Sr2AgCuF8 (P-1, No. 2) was studied in r²SCAN+U, where its average Bader volume of Ag equals 16.5 Å3, its average Bader volume of Sr equals 16.4 Å3, its average Bader volume of Cu equals 11.3 Å3 and its average Bader volume of F equals 14.9 Å3. Within r²SCAN, Ca2Ni3CuSb4 (P-4m2, No. 115) is found to have an average Bader volume of Ca of 14.4 Å3, an average Bader volume of Ni of 16.4 Å3, an average Bader volume of Cu of 15.8 Å3 and an average Bader volume of Sb of 26.7 Å3.